First-principles data

We ran ωB97X-D3(BJ) on the transition state for the gas-phase addition reaction MoO2Cl2 + H2S → MoO(OH)(SH)Cl2 (singlet path) and found that its H-S distance (breaking bond) is 1.64 angstrom, its breaking-bond H-S MBO is 0.50, its interatomic distance R(Mo-S) of the incipient bond is 2.60 angstrom, its MBO(Mo···S) for the bond being formed is 0.77, its interatomic distance R(H-O) of the incipient bond is 1.21 angstrom and its MBO(H···O) for the bond being formed is 0.43.